LAK on r2SCAN geometries run on a-In–Ga–Zn–O with cation ratio In:Ga:Zn = 1:3:6, O atom (neighbours Ga at 1.86 Å (which has 3 O), Zn at 1.93 Å (5 O), Zn at 1.99 Å (4 O); 3.92 Å from the defect) at an O vacancy holding one H (charge 0; as H on metal; the missing O was bonded to 2 Ga and 2 Zn; nearest metals Ga at 1.8 Å, Ga at 2.1 Å, Zn at 2.5 Å, Zn at 2.9 Å and Zn at 2.9 Å) (remark: a learned potential made the glass; this form is never the stable one in HSE06) finished: s contribution to the local spin moment in the PAW sphere = 0.008 electrons, p-electron spin moment of the atom within its PAW sphere = 0.077 electrons
optB88-vdW//rev-vdW-DF2 run on SiH3N(CH3)2 adsorbed on Si-terminated NbSi2(10-12) precovered with 7.8 CH3 per nm², 1.53 nm² cell (remark: the same calculation in rev-vdW-DF2 missed its lab check on clean surfaces; the surface itself rearranges; may include a further rebuilding of the surface) finished: surface binding energy of the adsorbate, Eb (negative if bound) = -0.49 eV
r2SCAN run on NiAl (CsCl prototype), Σ3 (111)[1-10] symmetric tilt grain boundary, Ag on Al site, replacing Al at the most compressed boundary site, coverage of one solute atom per 0.57 nm² (remark: not checked against measurements) finished: segregation energy relative to a substitutional site in bulk NiAl (negative = favorable segregation) = 0.11 eV
r2SCAN+rVV10 run on (0001)-oriented wurtzite-type Al0.67Sc0.33N between Ru(0001) electrodes at zero bias, 10 cation planes thick, ordered alloy with zigzag chains of the rarer cation, hcp Ru strained to fit the film, abrupt single-domain model, at the interface that the polarization points toward (remark: not checked against measurements) finished: surface density of contacts between the film's Al and the electrode's Ru = 15.7 per nm², d_min(Al_film–Ru_electrode) = 2.60 Å, average Al(film)–Ru(electrode) bond length = 2.86 Å, surface density of contacts between the film's Sc and the electrode's Ru = 14.5 per nm², d_min(Sc_film–Ru_electrode) = 2.77 Å, average Sc(film)–Ru(electrode) bond length = 3.24 Å
ωB97M-V/SMD//B3LYP-D4 run on Hf-O bond scission by aqueous OH⁻ in Hf(OSiH3)2(OH)-OSiH3 (a model cluster for Hf silicate), microsolvated by 3 additional H2O, c(etchant) = 1 mol/L, bond hydrolysis (remark: this method missed its lab check; includes the metal's uptake of water; the metal may hold too few waters; forms with a further bridge, which can be much lower, were left out) finished: ΔG(separated reactants → reactant complex) at 25 °C = -87.8 kJ mol⁻¹, ΔG(separated reactants → TS) at 25 °C for Hf–O rupture = -26.6 kJ mol⁻¹, G(product complex) − G(separated reactants) at 25 °C = -60.3 kJ mol⁻¹
r2SCAN-D4/SMD//B3LYP-D4 run on the aqueous cleavage of the Si-O bond of Si(CH=CH2)(CH3)2-OSiH3 (a cluster model of a silylated oxide or low-k film) by HF, 3 further explicit waters, etchant at 1 mol/L, associative path (remark: this method missed its lab check; in ωB97M-V/SMD it lies below a neighboring minimum, so is no barrier from that side) finished: relative Gibbs energy of TS2 at 25 °C (Si-O cleavage and 2 H transfers, separated reactants set to zero) = 87.7 kJ mol⁻¹
binary-encounter-Bethe (BEB) theory on G0W0 levels//ωB97X-D3(BJ) run on gaseous FeCl2(CO), name: carbonyldichloroiron (remark: not checked against measurements) finished: kiz (Maxwellian, Te = 2 eV) = 2.5e-16 m³/s, kiz (Maxwellian, Te = 3 eV) = 2.3e-15 m³/s, kiz (Maxwellian, Te = 5 eV) = 1.6e-14 m³/s, kiz (Maxwellian, Te = 10 eV) = 8.5e-14 m³/s
HSE06 run on all-amorphous Al2O3-on-InGaZnO4 stack, O atom (bonded to 1 H at 0.96 Å, 1 Zn at 2.01 Å and 2 In at 2.21 to 2.46 Å; bonded to the added H; 2.0 Å into the amorphous InGaZnO4 from the interface) at an O vacancy with added H (charge +3; 1.6 Å into the amorphous InGaZnO4 from the interface) in a stack (remark: one small model of the interface; includes a wider rearrangement of the stack; an unsure alignment; atoms move off their sites; the passivant doesn't stay bonded at the defect) finished: ground-state intrinsic atomic orbital charge q_IAO of O = -0.85 e
scalar-relativistic r2SCAN run on isolated Lu⁰–Pb⁰ atom pair, unrestricted formalism, lowest electronic state obtained finished: ⟨S²⟩(R = 1.6 Å) = 0.76, ⟨S²⟩(R = 1.8 Å) = 0.76, ⟨S²⟩(R = 2 Å) = 0.78, ⟨S²⟩(R = 2.2 Å) = 0.81, ⟨S²⟩(R = 2.4 Å) = 0.82, ⟨S²⟩(R = 2.6 Å) = 3.83
r2SCAN+rVV10 with PBEsol's Born charges and ε∞ run on 8-formula-unit perovskite BaZrO3 cell containing 1 La and 1 Li in place of Ba atoms, lowest-energy config. found, stress = 0, SG Pm, pseudocubic a ≤ b ≤ c, single domain, 0 K, const. strain (remark: not checked against measurements; the cell is polar, so this may be a frozen ferroelectric's response) finished: effective k value along c over ±1 MV/cm = 78.8, P(1 MV/cm) − P(0) along c in the stiffer sense = 6.19 μC/cm², electrostatic energy density stored under a c-axis field of 1 MV/cm in the stiffer sense = 3.04 J/cm³, induced polarization P_ind at E = 1 MV/cm (along c, softer polarity) = 7.60 μC/cm², U_stored (E = 1 MV/cm, E ∥ c, softer polarity) = 3.95 J/cm³
r2SCAN run on amorphous In2O3, In atom (bonded to 6 O; 2.64 Å from the defect) at interstitial H (charge +1; as a hydroxyl; nearest metals In at 2.5 Å, In at 2.6 Å, In at 2.7 Å, In at 2.8 Å and In at 3.0 Å) (remark: such values missed their lab check, which had only other elements; a learned potential made the glass) finished: C_Q(¹¹⁵In) = -154 MHz, η (EFG) = 0.66
PBEsol run on Ru(0001), with a quarter layer of O in hcp hollows (2×2), band of the C-H stretch of CH3 bonded to three Ru (the lower in wavenumber of 2 such; one mode per cell) at the reacting site after the step AlMe3 → AlMe2* + Me*, in-plane cell area of 1.0 nm² (remark: the product may have lower forms) finished: average bond length for the stretching mode = 1.165 Å
ωB97M-V//ωB97X-D3(BJ) run on reaction of InCl3 with CH3SH to form In(CH3S)Cl2 and HCl in the gas phase finished: reaction enthalpy ΔHr (298 K) = 19.1 kJ mol⁻¹, reaction free energy ΔG at 100 °C and 1 bar = 22.3 kJ mol⁻¹, reaction free energy ΔG at 200 °C and 1 bar = 23.6 kJ mol⁻¹, reaction free energy ΔG at 300 °C and 1 bar = 24.9 kJ mol⁻¹, reaction free energy ΔG at 400 °C and 1 bar = 26.2 kJ mol⁻¹
B2GP-PLYP-D3(BJ)//ωB97X-D3(BJ) run on the gas-phase ion-pair formation e⁻ + PtMe3(NH2) → PtMe2(NH2)⁺ + CH3⁻ + e⁻ (remark: not checked against measurements) finished: thermochemical onset at 0 K = 9.31 eV
HSE06 run on C on Si's site near the interface of nitrided SiO2 on 4H-SiC(11-20), 3.7 Å into the 4H-SiC from interface 1, at a site bonded to 4 C (remark: one site in one model; this method missed its lab check) finished: +1/0 trap level above the valence band edge of 4H-SiC = 0.11 eV, ε(+1/0) relative to the conduction band minimum of 4H-SiC, measured downward = 3.03 eV, defect level (+1/0) above EV of a-SiO2 = 2.64 eV, (+1/0) charge transition level below the CBM of amorphous SiO2 = 4.83 eV
r2SCAN run on a-In–Ga–Zn–O with cation ratio In:Ga:Zn = 2:3:1, O atom (bonded to 3 Ga; 2.81 Å from the defect) at an O vacancy holding one H (charge +1; as H on metal; the missing O was bonded to 2 In and 2 Ga; nearest metals Ga at 1.9 Å, Ga at 2.2 Å, In at 2.4 Å, In at 2.4 Å and Zn at 3.5 Å) (remark: such values missed their lab check; a learned potential made the glass; the sign means little, as η is near 1) finished: ¹⁷O quadrupole coupling C_Q (eQV_zz/h) = 4.51 MHz, η (EFG) = 0.91
r2SCAN ΔSCF on r2SCAN+rVV10 geometries run on bare W(110) surface, N atom (bonded to 2 N, and to W of the surface) of intact adsorbed benzotriazole, coverage 0.88 × 10¹⁴ cm⁻² (remark: its lab check passed, but had no case like this) finished: binding energy of the N 1s photoemission line (zero at the Fermi level, calibrated using one measured line) = 399.13 eV
r2SCAN run on Ga dangling bond with three N back-bonds plus an added F atom near the interface between Si3N4 and the polar faces of GaN, Ga-face GaN(0001)/Si3N4, interface no. 1, 0.6 Å on the GaN side (remark: one site in one model; the defect moves or rebonds away from this site; the site was built around H, so may be tight; a lower structure may be missing; the passivant also bonds to other atoms; not checked against measurements) finished: binding energy relative to an isolated F atom with the Fermi level at the conduction band minimum of GaN (positive = bound) = 5.60 eV
ωB97X-D3(BJ) run on gas-phase ligand exchange Al(CH3CH(CH3)O)(CH3)2 + Ga(CH3)3 → Al(CH3)3 + Ga(CH3CH(CH3)O)(CH3)2 finished: new Al–C bond length in the first product = 1.96 Å, MBO of the newly formed Al–C bond in product 1 = 1.06, Hirshfeld charge of Al in the first product = 0.59 e, r_Ga–O (new bond in product 2) = 1.80 Å, Mayer bond order of the second product's new gallium–oxygen bond = 1.02, net charge on Ga in the second product from Hirshfeld population analysis = 0.55 e
HSE06 on r2SCAN geometries run on amorphous In-Ga mixed oxide with a molar In-to-Ga ratio of 1:2, In atom (neighbours O at 2.03, 2.06, 2.16, 2.22 and 2.25 Å; nearest metal Ga at 3.04 Å; 7.1 Å from the defect) at an O vacancy holding one H (charge 0; as H on metal; the missing O was bonded to 2 In and 2 Ga; nearest metals Ga at 1.7 Å, Ga at 2.3 Å, In at 2.4 Å, In at 2.6 Å and Ga at 3.6 Å) (remark: not checked against measurements; a learned potential made the glass; it may ionize in a larger cell; this method's Ga and In couplings were 30 to 70% too small in two measured radicals; the isotropic part lacks core polarization; this form is never the stable one in HSE06) finished: isotropic hyperfine interaction with the indium-115 nucleus = 192 MHz, ¹¹⁵In HFCC (smallest-magnitude principal component) = 185 MHz, ¹¹⁵In hyperfine coupling tensor principal component (intermediate in magnitude) = 186 MHz, A_max(¹¹⁵In) (hyperfine principal value of largest magnitude) = 206 MHz
DD-r2SCAN run on 4H-silicon carbide, complex of silicon on the carbon site and a carbon vacancy (Si_C–V_C), lowest-energy configuration for each charge state (remark: not checked against measurements) finished: V_rel (q = +1, EF = VBM) = 13.3 Å³, relaxation volume ΔV_rel of the +1 charge state, Fermi energy at the conduction band edge = 13.8 Å³, dΔE_f/dε for (001) in-plane biaxial strain (positive in tension), q = +1, εF = 0 at the VBM = -324 meV/%, minimum ∂E_form/∂ε over orientations, uniaxial tension along [100] with lateral relaxation, charge state +1, Fermi level at Ev = -205 meV/%, max. dE_f/dε over orientations (uniaxial stress ∥ [100], tensile ε > 0, q = +1, EF = E_VBM) = -16 meV/%
r2SCAN run on CuAu-I ordered In0.5Ga0.5As (P-4m2), complex of a tellurium substitutional on arsenic and a gallium vacancy (Te_As–V_Ga), -2 charge state, (001) monolayer superlattice of In and Ga planes approximating the largely random alloy (remark: such values missed their lab check, which had only other elements; one k-point can split like atoms by about 0.3 eV) finished: ΔEB(Ga 2p) w.r.t. perfect bulk (initial-state approx., 1 atom, 5.1 Å from defect center) = -0.62 eV
r2SCAN+rVV10 run on borophosphosilicate glass (BPSG) with 3 B and 2 P atoms per 14 Si atoms (Si28B6P4O75 cell), reaction P=O + H2 → P(H)-OH of one molecule with one P=O bond, at one 1.45 Å bond picked for a low product, with the attacked P bonded to 4 O, and the double bond's O to 1 P, in the product (remark: the glass is a bond-switching model) finished: Bader charge on the attacked P atom = 3.55 e, net Bader charge on the double-bond oxygen = -1.37 e, Bader effective charge of the attacking H atom from the molecule = -0.53 e, Bader charge of the transferred hydrogen = 0.65 e
HSE06 ΔSCF on r2SCAN+rVV10 geometries run on (-111) face of monoclinic-phase HfO2 hydroxylated to 2.3 terminal and 2.3 bridging OH nm⁻² with 2.3 coadsorbed H2O nm⁻², C atom (in C5H5Mg; bonded to H, 2 C and Mg; one of 5 alike) of the adsorbed product of the step O-H* + MgCp2 → O-Mg(C5H5)* + CpH, coverage 0.76 × 10¹⁴ cm⁻² (remark: its lab check passed, but had no case like this; the product may have lower forms) finished: C 1s core ionization energy (relative to the vacuum level of the surface with no adsorbate, calibrated using one experimental peak) = 288.90 eV